{"formula": "β-NiAl", "xc": "GGA-PBE", "bulk modulus B [GPa]": 159, "lab value": "bulk modulus = 166 GPa"}
{"formula": "Sc₆MgCdC₂", "sg": "Fm3̄m", "case": "biaxial ε∥ = +3%, (001) plane", "xc": "GGA-PBEsol", "density of states N(E) averaged over approximately EF ± 0.2 eV [states/eV per atom]": 1.154, "strain energy [meV atom⁻¹]": 13.31, "average in-plane stress (tensile positive) [GPa]": 4.359}
{"formula": "PtCo3GeSi3", "sg": "Pm", "case": "+1.2% biaxial strain in the (001) plane", "xc": "GGA-PBE", "mean atomic volume [Å³/atom]": 13.2}
{"formula": "cubic SrTiO₃", "xc": "rSCAN", "energy relative to the P4/mbm phase [meV atom⁻¹]": -0.050}